CeIrSn3 in I4mm by r2SCAN meta-GGA => net magnetic moment μ 0.20 μ_B/atom
Ho2CN2O2 in P-3m1, P = 5 GPa by r2SCAN meta-GGA => net magnetic moment μ 1.14 μ_B/atom
MnAl2Ga in P63/mmc, 90-degree spiral spin configuration by DFT (PBEsol) => net magnetic moment μ 0.00 μ_B/atom
Sc2MoS in R-3m by r²SCAN+SOC => net magnetic moment μ 0.35 μ_B/atom
Co6PdGe4 in P3m1 by DFT (PBEsol) => net magnetic moment μ 0.29 μ_B/atom
MnFe3Ni3 in R3m by DFT (PBEsol) (remark: doubtful) => net magnetic moment μ 0.83 μ_B/atom
DyRu2Si2 in I4/mmm by PBEsol+SOC => net magnetic moment μ 0.94 μ_B/atom
LaMnSbO6 in P312, biaxial ε∥ = +2%, (0001) plane by DFT (PBEsol) => net magnetic moment μ 0.33 μ_B/atom
MnPtCo3Ni3 in Amm2, biaxial ε∥ = +1%, (010) plane by DFT (PBEsol) => net magnetic moment μ 1.26 μ_B/atom
LaCoGe in P4/nmm, biaxial ε∥ = -1.5%, (001) plane by rVV10 => net magnetic moment μ 0.12 μ_B/atom
TiVO3 in Pm-3m by AM05+U+SOC (remark: not the ground state) => net magnetic moment μ 0.60 μ_B/atom
PtCo4Ni3 in Pmm2, +2% biaxial strain in the (010) plane by HSE06 hybrid DFT (remark: doubtful: the cells may be in different spin or electronic states, so their differences needn't come from the stated change) => net magnetic moment μ 1.31 μ_B/atom